DFT results

[DFT-r2SCAN] Sr2Cu (space group #62), (010)-oriented surface, film 8.6 angstroms in thickness: ⟨dNN⟩ = 2.873 Å, vertical distance between the film's topmost and bottommost nuclei = 6.528 Å, shortest interatomic contact = 2.396 Å
[MS0] In2GaAl2Sb5 (space group I-4m2), (100) surface, 8.9 Å film (remark: doubtful: it includes the strain energy of another functional's geometry): surface energy = 0.56 J m⁻²
[SG4] Hf2TiNi (space group #123), (110)-oriented surface, film 11.0 angstroms in thickness: E_vac − EF = 3.78 eV
[DFT-r2SCAN] PdCu4In (space group #216), point defect Mg(In), 1/4 substitution: density of states within about 0.4 eV of the Fermi energy = 0.345 states/eV per atom
[DFT-HSE06] Mo3Al2C (space group #213), point defect Sn(Al), 1/16 substitution (remark: doubtful: the cells may differ in a second way, such as a distortion that only some of them made, so their differences needn't come from the stated change): density of states within about 0.4 eV of the Fermi energy = 0.459 states/eV per atom
[DFT-HSE06] NaBaNb2O6 (space group #123), point defect Sr(Ba), 16.7% Sr doping: density of states within about 0.4 eV of the Fermi energy = 0.145 states/eV per atom
[r2SCAN+D3(BJ)] CaOBr (space group #12), freestanding sheet, layer count 2: conduction band minimum below the vacuum level = 4.38 eV
[DFT (LDA)] Ba2As (space group #139), point defect Pb(As), 1/10 substitution (remark: doubtful: it includes the strain energy of another functional's geometry): substitution energy E_sub = 1.43 eV